First-principles data

DFT-PBEsol predicts that AgLa2Rh4Sb3 (P-4m2) (remark: doubtful: the average over energy may be far from the value at the Fermi level itself, and can even change the other way) has an electronic DOS in a window of about ±0.4 eV centered on the Fermi energy of 0.618 states/eV per atom.
DFT (r2SCAN) gives an indium-on-silver substitution (site 3 of 3) in Ag5Ba6Ga (C2/m) (1 of 10 replaced) an electronic DOS in a window of about ±0.4 eV centered on the Fermi energy of 0.738 states/eV per atom.
AM05 gives ScWCr4 (F-43m) an electronic DOS in a window of about ±0.4 eV centered on the Fermi energy of 0.769 states/eV per atom.
DFT-PBEsol predicts that a neutral yttrium vacancy (next to 3 As, 1 Ge and 2 S) in As4GeS3Y8 (R-3m) (calculated in a cell of 32 atoms) has an electronic DOS in a window of about ±0.4 eV centered on the Fermi energy of 0.250 states/eV per atom.
DFT-PBEsol predicts that S substituting for N in Fe7GaN2 (Fm-3m) (1 in 8) has an electronic DOS in a window of about ±0.4 eV centered on the Fermi energy of 1.041 states/eV per atom, a spin polarization near E_F of -26.35 %, a total magnetization of the cell of 46.49 μ_B and a maximum local spin moment of 2.851 μ_B.
DFT-PBEsol gives Sc8As3Te3Se (R-3m) an electronic DOS in a window of about ±0.4 eV centered on the Fermi energy of 0.533 states/eV per atom.
TM gives a gold-on-aluminum substitution in CsCl-type ruthenium aluminide (1 of 16 replaced) an electronic DOS in a window of about ±0.4 eV centered on the Fermi energy of 0.795 states/eV per atom.
DFT-PBEsol predicts that C substituting for O (next to 2 Sb) in Ba3AlSb2O9 (P-3m1) (1 in 18) has an electronic DOS in a window of about ±0.4 eV centered on the Fermi energy of 0.133 states/eV per atom.
DFT (r2SCAN) predicts that an aluminum-on-gallium substitution (site 2 of 5) in Ba2CuGa7 (Cmm2) (1 of 21 replaced) (remark: doubtful) has an electronic DOS in a window of about ±0.4 eV centered on the Fermi energy of 0.331 states/eV per atom.
HISS gives Zr3Ti3Au2 (Pmm2) an electronic DOS in a window of about ±0.4 eV centered on the Fermi energy of 0.591 states/eV per atom.
HSEsol predicts that Sc3ZnO (P63/m) (remark: doubtful) has an electronic DOS in a window of about ±0.4 eV centered on the Fermi energy of 0.636 states/eV per atom.
mBEEF predicts that Ca5Mg (P-6m2) has an electronic DOS in a window of about ±0.4 eV centered on the Fermi energy of 1.044 states/eV per atom.
HISS gives Au7Pd2 (P-31m) an electronic DOS in a window of about ±0.4 eV centered on the Fermi energy of 0.239 states/eV per atom.
r²SCAN-L predicts that MnNi5Pt2 (Pmmm) has an electronic DOS in a window of about ±0.4 eV centered on the Fermi energy of 1.169 states/eV per atom, a spin polarization near E_F of -34.23 % and a maximum local spin moment of 3.461 μ_B.
vdW-DF2 predicts that a neutral plutonium-on-rhodium antisite in PuRh3 (Pm-3m) (calculated in a cell of 32 atoms) has an electronic DOS in a window of about ±0.4 eV centered on the Fermi energy of 1.771 states/eV per atom, a spin polarization near E_F of 59.50 %, a total magnetization of the cell of 33.44 μ_B and a maximum local spin moment of 4.621 μ_B.
optB86b-vdW gives GaPd3 (P63/mmc) an electronic DOS in a window of about ±0.4 eV centered on the Fermi energy of 0.805 states/eV per atom.